Task: estimate the HSE06-D3(BJ)//r2SCAN+rVV10 result for the reaction Mn* + PEt3(g) → Mn(PEt3)* at a top Mn atom (originally bonded to 5 Cl) on (101̄4)-oriented MnCl₂ surface (1.58 nm² cell) (remark: not checked against measurements).
Answer: reaction energy of the ligand's uptake -1.54 eV

Q: What does ωB97M-V//ωB97X-D3(BJ) give for the homogeneous gas reaction in which SnCl₄ and Ga(CH₃)₃ swap ligands to yield Sn(CH₃)Cl₃ and Ga(CH₃)₂Cl (remark: not checked against measurements)?
A: The activation enthalpy at 298 K relative to the separated reactants on the singlet surface is 14.0 kJ mol⁻¹.

Q: What does PBEsol give for the band of the Si-O stretch of OH bonded to Hf and Si (one mode per cell) at the reacting site after the step O-H* + Hf(OEt)4 → O-Hf(OEt)3* + EtOH on α-cristobalite SiO₂(101) surface with 4.9 single silanol groups per nm² (1.6 nm² cell) (remark: such values missed their lab check in r2SCAN+rVV10; the product may have lower forms)?
A: The harmonic frequency is 869 cm^-1.

Task: estimate the r2SCAN result for substitutional beryllium on the aluminum site next to substitutional beryllium on the aluminum site in 2H-AlN (charge -1, Cs symmetry).
Answer: avg. Be–N separation (3 N neighbours, Be of the defect nearer to its closest N) 1.725 Å, mean bond length d_Be–N over 3 bonds of the defect Be whose shortest bond to N is the longer of the two 1.802 Å and total spin moment m_spin 1 μB

Task: estimate the HSE06 result for substitutional palladium on the germanium site in rutile GeO₂ in P4₂/mnm (charge -1, spin 1/2, about C2h symmetry, nucleus: O with 2 Ge at 1.84 to 1.87 Å and 1 Pd at 1.97 Å, 1.97 Å from the atom with the most spin, mean of 2 alike).
Answer: smallest-magnitude principal value of the ¹⁷O hyperfine tensor -13.6 MHz, oxygen-17 hyperfine interaction tensor eigenvalue with the middle absolute value -13.7 MHz, oxygen-17 hyperfine interaction tensor eigenvalue farthest from zero -21.1 MHz and core contribution to the ¹⁷O Fermi contact term 1.09 MHz

Task: estimate the HSE06 result for Sn on In's site with added F near the interface of amorphous HfO2 on amorphous In2O3 (6.6 Å into the amorphous In2O3 from interface 1) (remark: one site in one model; shallow levels aren't counted; the passivant doesn't stay bonded at the defect; includes a wider rearrangement of the stack).
Answer: stable charge state at the VBM of amorphous In₂O₃ 2 e and stable charge state at the CBM of amorphous In₂O₃ 0.00 e

Task: estimate the HISS result for an O vacancy in the near-interface region of the SiO₂/4H-SiC stack with polar interfaces, model 3 (0.8 Å into the amorphous SiO2 from interface 1, the Si face, (0001), of 4H-SiC against SiO2) (remark: one site in one model; one charge is only metastable; the carrier is trapped on other atoms nearby; the same calculation in HSE06 missed its lab check).
Answer: (0/-1) charge transition level above the VBM of 4H-SiC 3.98 eV

Task: estimate the r2SCAN+rVV10 on rescaled r2SCAN geometries result for oxygen at an interstitial site in VSi₂ in P6₂22 (under 1 bar each of H2O and H2, if no compound forms) (remark: not checked against measurements).
Answer: log10 of the oxygen solubility (atoms per host atom) at 100 °C -34.7, log10 of the oxygen solubility (atoms per host atom) at 400 °C -20.1 and log10 of the oxygen solubility (atoms per host atom) at 800 °C -13.2

Task: estimate the HSE06 on r2SCAN geometries result for an O atom (bonded to 1 In and 2 Zn; 3.70 Å from the defect) at an O vacancy (charge +2; the missing O was bonded to 1 In and 3 Zn; nearest metals Zn at 1.9 Å, Zn at 2.1 Å, In at 2.5 Å, Zn at 2.6 Å and Zn at 3.1 Å) in amorphous phase of In-Ga-Zn-O with 2:1:3 cation stoichiometry (remark: such values missed their lab check; a learned potential made the glass).
Answer: C_Q(¹⁷O) -3.23 MHz

Q: What does r2SCAN give for an O atom (bonded to 4 Hf at 2.02 to 2.56 Å; 3.6 Å from the defect's centre; 3.3 Å into the amorphous HfO2 from the electrode's outer plane) at an O vacancy (3.8 Å into the amorphous HfO2 from the electrode's outer plane) in a stack of Ti₃AlC(001)/amorphous HfO₂/Ti₃AlC(001) (remark: one small model of the interface; the stack's own moments are left out)?
A: The ground-state QTAIM charge of O is -1.34 e and the occupancy gain of the atom carrying the core hole (states within about ±1 eV of EF) is 0.01.

Task: estimate the PBEsol result for randomly located silicon vacancy defects (V_Si) in V₃Si in Pm3̄n (6.2 per 100 lattice sites, or 25% of the Si sites, begun with parallel moments) (remark: many defects may have changed form on relaxing).
Answer: ρ_calc 5.93 g cm⁻³ and volume change relative to the perfect crystal with the same number of lattice sites (uncertainty at least 0.5 percentage points) -3.1 %

Task: estimate the r2SCAN+rVV10//rev-vdW-DF2 result for the reaction 1/14 Mo5Si3(s) + SiH2I2(g) → 5/14 MoSi2(s) + 1/2 SiI4(g) + H2(g) (remark: not checked against measurements).
Answer: ΔEel for the reaction -0.36 eV, ΔrG at 200 °C, pi = 1 bar for every gas -0.52 eV, ΔrG at 300 °C, pi = 1 bar for every gas -0.55 eV and ΔrG at 400 °C, pi = 1 bar for every gas -0.58 eV

Q: What does ωB97M-V//ωB97X-D3(BJ) give for the gas-phase dissociative ionization e⁻ + Hf(CF3)(NMe2)3 → Hf(CF3)(NMe2)2 + NMe2⁺ (rearranged) + 2 e⁻ (remark: not checked against measurements)?
A: The thermodynamic threshold (T = 0 K) is 10.13 eV.

Q: What does rev-vdW-DF2 give for an ordered monolayer of the alkene C14H28 (C-H* + R-CH=CH2 → C-CH2CH2R*, R = dodecyl) on diamond(111) with complete H termination of the top C atoms, one H each (4.56 molecules per nm², 1 per cell) (remark: not checked against measurements)?
A: The energy change per molecule on reaction of the gas with the uncoated surface (negative if energy is released) is -1.32 eV and the areal reaction energy ΔE/A (uncoated surface and gas as reference, ΔE < 0 favorable) is -6.0 eV/nm².

Q: What does HSE06 give for substitutional silicon on the gallium site next to substitutional magnesium on the gallium site in β-Ga₂O₃ (charge +1, spin 1/2, on the Ga site with 4 O at a mean 1.84 Å and the Ga site with 6 O at a mean 2.00 Å, about C1 symmetry, nucleus: Ga with 4 O at 1.81 to 1.92 Å, 1.92 Å from the atom with the most spin)?
A: The ⁶⁹Ga nuclear quadrupole coupling eQV_zz/h is 36.3 MHz, the quadrupole asymmetry parameter is 0.13, the spin density integrated over the atom's Voronoi cell is -0.006 electrons, the s-orbital spin population in the atom's PAW sphere is -0.005 electrons, the site-projected net spin of p character (PAW sphere) is -0.010 electrons and the atomic d spin population ρd (PAW sphere) is 0.005 electrons.

Q: What does LDA give for a bilayer of GaSe-type GaInS2 (S-In-Ga-S from the bottom) on HfSe2 in AbC BccB stacking (sites lettered from the bottom, anions in capitals, strained to a common lattice) (remark: not checked against measurements)?
A: The energy relative to AbC AbbA stacking is 20.83 meV per unit cell, the spacing of the atomic planes bounding the van der Waals gap is 2.987 Å, the electrostatic potential difference (vacuum above minus vacuum below) is 318.9 mV, the interlayer shear mode frequency in the rigid-layer approximation is 11.0 cm^-1 and the rigid-layer LBM frequency is 28.8 cm^-1.